First-principles data

Formula	System	Functional	Remark	Quadrupole coupling C_Q of ¹⁷O [MHz]
InGaZnO₄ in the amorphous phase	O atom (bonded to 1 In and 2 Ga; 2.50 Å from the defect) at an O vacancy (charge 0; the missing O was bonded to 1 In and 2 Ga; nearest metals Ga at 1.9 Å, In at 2.2 Å, Ga at 3.0 Å, In at 3.0 Å and Zn at 3.5 Å)	LAK on r2SCAN geometries	such values missed their lab check; a learned potential made the glass; includes a lasting rearrangement of the glass	4.78